Simulation summary

Compound	Space group	System	Functional	Remark	Result
orthorhombic caesium hydroxide	Pnma	electrons	HSE06 + spin-orbit coupling	-	Seebeck coefficient (1e+18 cm⁻³ doping, 300 K) -366 μV K⁻¹; Seebeck coefficient (1e+19 cm⁻³ doping, 300 K) -180 μV K⁻¹; Seebeck coefficient (1e+20 cm⁻³ doping, 300 K) -69 μV K⁻¹; Seebeck coefficient (1e+21 cm⁻³ doping, 300 K) -34 μV K⁻¹
rhombohedral Bi3AsTe6	R3m	holes	r2SCAN + spin-orbit coupling	The undoped crystal's own electrons and holes change the coefficient by 10 μV/K or more up to 10¹⁹ per cm³ at 300 K, up to 10²⁰ at 600 K and up to 10²⁰ at 900 K, and the second set's often at heavier doping and lower temperature too. Those values, of which some even have their sign reversed, hang on the gap, and on giving electrons and holes the same relaxation time. r2SCAN usually makes a gap too narrow. HSE06 gives these bands a gap of 0.07 eV	Seebeck coefficient (1e+21 cm⁻³ doping, 300 K) 27 μV K⁻¹
CaBi2O4	C2/c	electrons	r2SCAN + spin-orbit coupling	-	Seebeck coefficient (1e+21 cm⁻³ doping, 300 K) -59 μV K⁻¹
tetragonal Y4Si2O7S3	I41/amd	electrons	r2SCAN + spin-orbit coupling	-	Seebeck coefficient (1e+21 cm⁻³ doping, 300 K) -18 μV K⁻¹
tetragonal Cu2CdSiS4	I-42m	holes	HSE06 + spin-orbit coupling	-	Seebeck coefficient (1e+18 cm⁻³ doping, 300 K) 625 μV K⁻¹; Seebeck coefficient (1e+19 cm⁻³ doping, 300 K) 428 μV K⁻¹; Seebeck coefficient (1e+20 cm⁻³ doping, 300 K) 242 μV K⁻¹; Seebeck coefficient (1e+21 cm⁻³ doping, 300 K) 95 μV K⁻¹
NaBa4B3N6	Im-3m	electrons	HSE06 + spin-orbit coupling	-	Seebeck coefficient (1e+18 cm⁻³ doping, 300 K) -376 μV K⁻¹; Seebeck coefficient (1e+19 cm⁻³ doping, 300 K) -193 μV K⁻¹; Seebeck coefficient (1e+20 cm⁻³ doping, 300 K) -94 μV K⁻¹; Seebeck coefficient (1e+21 cm⁻³ doping, 300 K) -52 μV K⁻¹
YbPo	Fm-3m	holes	HSE06 + spin-orbit coupling	-	Seebeck coefficient (1e+18 cm⁻³ doping, 300 K) 370 μV K⁻¹; Seebeck coefficient (1e+19 cm⁻³ doping, 300 K) 183 μV K⁻¹; Seebeck coefficient (1e+20 cm⁻³ doping, 300 K) 56 μV K⁻¹
YCo(CN)6	P63/mmc	electrons	r2SCAN + spin-orbit coupling	-	Seebeck coefficient (1e+21 cm⁻³ doping, 300 K) -54 μV K⁻¹
6H-zinc(II) sulfide	-	holes	r2SCAN + spin-orbit coupling	-	Seebeck coefficient (1e+18 cm⁻³ doping, 300 K) 562 μV K⁻¹
monoclinic BaAgBiTe3 (barium silver bismuth telluride)	P21/m	electrons	r2SCAN + spin-orbit coupling	The undoped crystal's own electrons and holes change the coefficient by 10 μV/K or more up to 10¹⁹ per cm³ at 600 K and up to 10²⁰ at 900 K, and the second set's often at heavier doping and lower temperature too. Those values hang on the gap, and on giving electrons and holes the same relaxation time. r2SCAN usually makes a gap too narrow. HSE06 gives these bands a gap of 0.54 eV	Seebeck coefficient (1e+21 cm⁻³ doping, 300 K) -11 μV K⁻¹
hexagonal Y3CuSiS7	P63	electrons	HSE06 + spin-orbit coupling	-	Seebeck coefficient (1e+21 cm⁻³ doping, 300 K) -19 μV K⁻¹